DFT results

potassium platinum telluride K2PtTe2 (space group Immm)
functional: DFT (PBE)
V/N: 34 Å³ per atom

sodium nickel iridium oxide Na2NiIrO4 (space group P2/m)
functional: r2SCAN+U
V/N: 11 Å³ per atom